{"formula": "In2GaAl2P5", "sg": "Cm", "case": "neutral P vacancy (next to 2 Al and 2 Ga), 30-atom cell, from the pure elements", "xc": "DFT (PBE)", "formation energy [eV]": 3.75}